Simulation summary

Compound; Method; Remark; Reaction threshold energy from thermochemistry at 0 K [eV]
gas-phase dissociative ionization e⁻ + SiH2MeCl → SiH2Me⁺ + Cl + 2 e⁻; B2GP-PLYP-D3(BJ)//ωB97X-D3(BJ); not checked against measurements; 12.02